* interstitial O near the interface of amorphous ZrO2 on amorphous Al2O3, 5.1 Å into the amorphous Al2O3 from interface 2, bonded to 2 O at charge +2, bonded to 3 Al at charge -2: hybrid DFT (HSE06) (remark: one site in one model; the defect moves or rebonds away from this site; its depth differs with its charge; this method missed its lab check) Et − Ev (+2/0), a-ZrO₂ 1.13 eV, Ec − E(+2/0), amorphous ZrO₂ 3.93 eV, Et − Ev (+2/0), a-Al₂O₃ 0.83 eV, Ec − E(+2/0), amorphous Al₂O₃ 4.61 eV
* interstitial O near the a-ZrO₂/a-SiO₂ interface, 0.8 Å from interface 1 in a-ZrO₂, bonded to 2 O for q = +2 and to 3 Zr for q = -2: HISS (remark: one site in one model; a metastable level in HSE06; not converged with the cell's size; its depth differs with its charge; the same calculation in HSE06 missed its lab check) Et − Ev (+2/+1), a-ZrO₂ 2.06 eV